At the HSE06 on r2SCAN geometries level, an O atom (bonded to 1 In and 3 Zn; to 2 In and 2 Zn without the defect; 3.96 Å from the defect) at an O vacancy holding one H (charge +1; as H on metal; the missing O was bonded to 1 In, 1 Ga and 1 Zn; nearest metals Ga at 1.6 Å, Zn at 2.1 Å, In at 2.5 Å, Zn at 3.0 Å and In at 3.6 Å) in InGaZnO₄ (amorphous, low density, 5.24 g/cm³) (remark: such values missed their lab check; a learned potential made the glass) shows a quadrupole coupling C_Q of ¹⁷O of -3.35 MHz.
At the LAK ΔSCF on r2SCAN geometries level, an O atom (neighbours Ga at 1.85 Å (which has 4 O), Ga at 1.86 Å (4 O), In at 2.19 Å (6 O)) in amorphous InGaZnO_x (In/Ga/Zn molar ratio 4/2/3) (defect-free, quenched sample 5) (remark: not checked against measurements; a learned potential made the glass) shows a core-level O 1s binding-energy shift (relative to its element's mean in the defect-free film) of 0.11 eV.
At the ωB97M-V/SMD//B3LYP-D4 with no outer waters level, the aqueous conversion of [Bi(NH3)3(H2O)3]³⁺ (roughly octahedral, singlet) to [Bi(NH3)3(H2O)5]³⁺ (dodecahedral, singlet) (balanced by liquid water) (remark: not checked against measurements) shows a standard Gibbs energy change at 25 °C of 7.2 kJ/mol.
At the ωB97M-V/SMD//B3LYP-D4 with no outer waters level, aqueous-phase [Ru(C₃H₄N₂)(OH)(H₂O)₄]+ (octahedral, singlet, ligand bound by 1 ring N, protonated at ring N; ligand, in any protonation state: pyrazole) shows a HOMO energy of -7.518 eV, a LUMO energy (may be a diffuse state) of 0.509 eV, a continuum solvation energy of -300.5 kJ/mol and a dipole moment (about the center of mass) of 6.02 D.
According to ωB97M-V//ωB97X-D3(BJ), gaseous MnCl(CO)5 (name: pentacarbonylchloromanganese) (remark: not checked against measurements; the double hybrid and the other functionals disagree; a ground state's spin is unsure) has an adiabatic ionization energy of 8.24 eV.
According to r2SCAN on r2SCAN+rVV10 geometries, a surface Hf atom (bonded to 6 O, and to Cl of the adsorbate; 1.3 Å below the adsorbate-free surface's top heavy atom; one of 4 alike) beside reacted SiCl4 (split into Cl3Si (on Hf and O) and Cl (on Hf)) on bare monoclinic HfO2(-111) (coverage 0.76 per nm²) (remark: other products may be lower) has a Bader charge of Hf (ground state) of 2.63 e, a Bader charge of Hf (with the core hole, counting its charge) of 2.74 e and a range of the initial-state Hf 4f7/2 shifts over the like atoms (highest less lowest) of 0.47 eV.
At the PBE0-D3(BJ)//ωB97X-D3(BJ) level, the gas-phase dissociative electron attachment e⁻ + ReOF → ReO⁻ + F (remark: not checked against measurements) shows a thermochemical threshold energy at 0 K of 4.28 eV.
According to DD-r2SCAN, Ti on the Ga site in wurtzite gallium nitride (net spin 0 μB at charge +1 and 1 μB at charge 0) (remark: such values missed their lab check) has a relaxation energy (charge +1, from the geometry of charge 0) of 0.74 eV, a Huang Rhys factor (charge +1, from the geometry of charge 0) of 11, an effective phonon energy (charge +1, along the +1/0 configuration coordinate) of 65 meV, a relaxation energy (charge 0, from the geometry of charge +1) of 0.72 eV, a Huang Rhys factor (charge 0, from the geometry of charge +1) of 11 and an effective phonon energy (charge 0, along the +1/0 configuration coordinate) of 60 meV.
At the ωB97M-V/SMD//B3LYP-D4 level, the seventh intermediate in the aqueous cleavage of the Si-N bond of Si(NH2)3-NH2 (a cluster model of silicon nitride) by water (helped by H2PO4⁻) (3 further explicit waters, etchant at 1 mol/L, associative path; at this point: adduct) shows a Si-N Wiberg bond order (bond to the leaving group) of 0.42, an intrinsic atomic orbital charge on the central Si of 1.74 e, an intrinsic atomic orbital charge on the leaving N of -0.76 e and a Si-O Wiberg bond order (new bond) of 0.72.
At the r2SCAN+rVV10 level, a short-circuited Ru(0001)/Hf₀.₅Zr₀.₅O₂(111)/Ru(0001) capacitor with a polar Pca2_1 film (6 cation planes thick, ordered alloy, at +1% biaxial strain, hcp Ru strained to fit the film, abrupt single-domain model, polarization counted from cubic fluorite, planes counted from the interface that the polarization points away from) (remark: not checked against measurements) shows an out-of-plane polar cation-anion offset in cation plane 1 of 0.15 Å, an out-of-plane polar cation-anion offset in cation plane 2 of 0.18 Å, an out-of-plane polar cation-anion offset in cation plane 3 of 0.17 Å, an out-of-plane polar cation-anion offset in cation plane 4 of 0.17 Å, an out-of-plane polar cation-anion offset in cation plane 5 of 0.17 Å and an out-of-plane polar cation-anion offset in cation plane 6 of 0.22 Å.
At the DFT (r2SCAN) level, F on the O site paired with a H interstitial in monoclinic gallium oxide (in its lowest form at each charge) (remark: the pair may not be bound; not checked against measurements) shows a relaxation volume (charge +2, Fermi level at the valence band top) of 3.9 Å³, a relaxation volume (charge +2, Fermi level at the conduction band bottom) of 18.3 Å³, a slope of the formation energy with tensile biaxial strain in the (001) plane (charge +2, Fermi level at the valence band top) of -65 meV/% and a slope of the formation energy with tensile strain under uniaxial stress along [100] (charge +2, Fermi level at the valence band top) of 0 meV/%.
At the DFT (r2SCAN) level, Cd on the Al site in alpha-alumina [R-3c, #167] (net spin 2 μB at charge +1 and 1 μB at charge 0) (remark: such values missed their lab check) shows a relaxation energy (charge +1, from the geometry of charge 0) of 0.66 eV, a Huang Rhys factor (charge +1, from the geometry of charge 0) of 9.9, an effective phonon energy (charge +1, along the +1/0 configuration coordinate) of 42 meV, a relaxation energy (charge 0, from the geometry of charge +1) of 0.68 eV, a Huang Rhys factor (charge 0, from the geometry of charge +1) of 10 and an effective phonon energy (charge 0, along the +1/0 configuration coordinate) of 45 meV.